Calculated properties

| Crystal | Space group | System | Method | Lowest zone-center optical phonon frequency (negative if imaginary) [cm^-1] |
|---|---|---|---|---|
| ordered Si0.5Ge0.5 | #186 | (11-20) in-plane biaxial strain of -1.5% | PET-OMAD-S (machine-learned potential) | 49.16 |